1. SrMnO3 (space group Pm-3m): HSE06 max. atomic moment 2.53 Bohr magnetons, Js 0.00 T, energy by which FM order is favored over the best competing order -91 meV per magnetic atom [expt.: ordered moment = 2.6 μB (cubic perovskite, for Mn)]
2. LaGaO (space group P4/nmm): r²SCAN max. atomic moment 0.13 Bohr magnetons, Js 0.00 T, unsigned degree of spin polarisation at EF 0.00 %, energy by which FM order is favored over the best competing order -16.9 meV per magnetic atom
3. Sr2Hg (space group Pnma): r²SCAN (remark: the magnetic order is undecided) max. atomic moment 0.06 Bohr magnetons, Js 0.03 T, unsigned degree of spin polarisation at EF 14 %
4. NiSeO4 (space group Cmcm): r2SCAN+U max. atomic moment 1.72 Bohr magnetons, Js 0.00 T, energy by which FM order is favored over the best competing order -12.3 meV per magnetic atom
5. Mg2Ni4SiO8 (space group I4/mmm): r2SCAN+U max. atomic moment 1.66 Bohr magnetons, Js 0.00 T, energy by which FM order is favored over the best competing order -106 meV per magnetic atom
6. MnV2F6 (space group C2/m): r2SCAN+U max. atomic moment 4.26 Bohr magnetons, Js 0.00 T, energy by which FM order is favored over the best competing order -11 meV per magnetic atom
7. K3BaCoHf4O12 (space group P3m1): r2SCAN+rVV10 max. atomic moment 2.78 Bohr magnetons, Js 0.00 T
8. Ba2YGa (space group Cmcm): r²SCAN max. atomic moment 0.09 Bohr magnetons, Js 0.00 T, unsigned degree of spin polarisation at EF 0.00 %